Crystal  Space group  System  Functional  Remark  Result
Ti<sub>3</sub>Nb<sub>3</sub>Ge<sub>4</sub>  C2, #5  point defect Al<sub>Ge</sub> (site 1 of 3), 1/12 substitution  MACE-MPA-0 (machine-learned potential)  -  substitution energy 0.71 eV
CuV<sub>2</sub>O<sub>6</sub> (copper metavanadate)  P-1, #2  -  PBEsol+SOC  -  magnetic moment 0.11 μB/atom
TiTa<sub>2</sub>NbCo<sub>8</sub>  Pmm2, #25  point defect Ti<sub>Ta</sub><sup>0</sup> (next to 12 Co, 2 Ta and 2 Ti), 24-atom host supercell, chemical potentials taken from the elemental phases  r2SCAN meta-GGA  doubtful  formation energy -0.38 eV
Hf5RuRh4  P4/mmm  (110) surface, 7.0 Å film  r2SCAN meta-GGA  -  mean distance to the nearest neighbour 2.717 Å; distance between the film's outermost nuclei 4.728 Å; shortest distance between two atoms 2.631 Å
TiRuSi  Pnma  -  r²SCAN+D3(BJ)+SOC  doubtful: it includes the strain energy of another functional's geometry  formation energy -0.90 eV/atom
Sb<sub>4</sub>Sc<sub>3</sub>BiSe<sub>6</sub>Te<sub>6</sub>  Pm, #6  -  r²SCAN+D3(BJ)  -  density 5.987 g/cm³; mean distance to the nearest neighbour 2.847 Å; lattice constant a 7.117 Å; lattice constant b 4.093 Å; lattice constant c 19.85 Å; β of the conventional cell 96.74 °
CsTl<sub>2</sub>NbTe<sub>4</sub> (001)  I-42m, #121  18.0 Å thick  DFT-LDA  doubtful: it includes the strain energy of another functional's geometry  surface energy 0.15 J/m2
Ru<sub>2</sub>CoNi<sub>2</sub>Al<sub>5</sub> (110)  P4/mmm, #123  4.2 Å thick  r2SCAN meta-GGA  -  spin polarisation near the Fermi level -10.02 %; largest spin moment on one atom 1.345 μB